According to DFT-PBE, platinum palladium iridium silicide (PtPdIr₂Si₄) (Pm) has a volume of 14.8 Å³/atom.